Calculated properties

monoclinic Y2(CN2)3 [#12]
functional: HSE06
calculated band gap: 3.61 eV

monoclinic Ba2Sr2ZrW3O6N6 [#5]
functional: HSE06
calculated least direct gap: 1.64 eV
calculated band gap with spin-orbit coupling: 1.61 eV

hexagonal ordered Zr0.5Ti0.5Rh3 [#194]
functional: r²SCAN
bulk modulus: 238 GPa

CoNiGaGe2 [P3m1]
functional: PBEsol
shear modulus: 53 GPa
Young's modulus: 143 GPa

trigonal B4AsP3 [#156], (11-20) surface
functional: r²SCAN+rVV10
surface energy: 1.75 J/m2

rhombohedral NiPtO3 [#161]
functional: r²SCAN+U
largest atomic moment: 1.66 μB
magnetisation: 0.00 T
lead of parallel spins over the best other order: -19 meV per magnetic atom

orthorhombic RaBe2As2 [#62]
functional: r²SCAN
volume: 20.7 Å³/atom

orthorhombic BaSrSF2 [#38]
functional: r²SCAN
net moment: 0.00 μB/atom

Li2ScHfN3 [P21/m]
functional: r²SCAN
volume: 10.3 Å³/atom

monoclinic La4Si4O13 [#7]
functional: r²SCAN
energy of formation: -3.40 eV/atom

triclinic WO(PO4)F [#2]
functional: HSE06+D3
net moment: 0.00 μB/atom

monoclinic Sr2Pa3Hf5N10 [#12], (100) surface
functional: r²SCAN
work function: 2.09 eV